Calculated properties

Crystal & System & Theory & Remark & Quadrupole coupling C_Q of ¹⁷O [MHz] \\
\hline
amorphous gallium-zinc oxide (2:1 Ga:Zn) & O atom (bonded to 1 Ga and 3 Zn; 3.46 Å from the defect) at an O vacancy with one H 2.5 Å away (charge -1; as H on metal; the missing O was bonded to 2 Ga and 2 Zn; the metals nearest to the vacant site are Zn at 1.6 Å, Ga at 2.1 Å, Ga at 2.2 Å, Zn at 2.4 Å and Ga at 3.6 Å) & LAK on r²SCAN geometries & such values missed their lab check; a learned potential made the glass; metals trap two of the electrons & 1.00 \\
amorphous Ga-Zn oxide (Ga:Zn = 1:1) & O atom (bonded to 2 Ga and 1 Zn at 1.85 to 2.00 Å), defect-free, quenched sample 8 & HSE06 on r²SCAN geometries & such values missed their lab check; a learned potential made the glass & 5.51 \\